Computed values

We ran r2SCAN+rVV10 on the band of the bend of OH bonded to Si (mixed with the Si-O stretch of O bonded to Ru and Si; motion of the slab's own bonds; the 2nd highest in wavenumber of 3 such; one mode per cell) at the reacting site after the step O-Ru(C5H5)(CO)2* + H2O → O-Ru(OH)(CO)2* + CpH (earlier: RuCpEt(CO)2 binds at O-H and loses Et as C2H6) on low-cristobalite SiO2(101) (single-silanol coverage: 4.9 nm⁻²) (cell area 1.6 nm²) (remark: the product may have lower forms) and found that its band composition (share of the assigned motion) is 44 %.

We ran r2SCAN ΔSCF on r2SCAN+rVV10 geometries on an F atom (bonded to Hf of the surface; F-surface Hf 1.97 Å) of reacted NF3 (split into NO (with O from the slab, on O) and 3 × F (on Hf)) on hydroxylated (001) face of monoclinic-phase HfO2 bearing 7.6 bridging OH groups per square nanometer (adsorbed at an areal density of 0.95/nm²) (remark: not checked against measurements; other products may be lower) and found that its chemical shift ΔEb of the fluorine 1s binding energy relative to fluorine bonded to nitrogen in NF3 vapour is -6.20 eV, its initial-state contribution to the fluorine 1s chemical shift from fluorine bonded to nitrogen in NF3 vapour is -4.40 eV and its final-state component ΔE_final of the F 1s shift from F bonded to N in NF3 gas is -1.80 eV.